Computed values

[SevenNet-l3i5 (machine-learned potential)] Fe2RhCo2NiGa2 (No. 115): c44 = 74.99 GPa, Poisson's ratio (Voigt–Reuss–Hill average) = 0.420, speed of sound (longitudinal, polycrystalline) = 5.133 km/s, transverse sound velocity vt of the polycrystalline aggregate = 1.903 km/s, Debye temperature from elastic wave velocities = 277.5 K
[MACE-MPA-0 (machine-learned potential)] Sc5RhPd4 (No. 123): c44 = 43.05 GPa, Poisson's ratio (Voigt–Reuss–Hill average) = 0.346, speed of sound (longitudinal, polycrystalline) = 4.704 km/s, transverse sound velocity vt of the polycrystalline aggregate = 2.281 km/s, Debye temperature from elastic wave velocities = 291.8 K